DFT results

[r2SCAN] tetragonal Ru3Ta2 (I4/mmm, #139): magnetisation μ_0M = 0.072 T, spin polarization at E_F = 43 %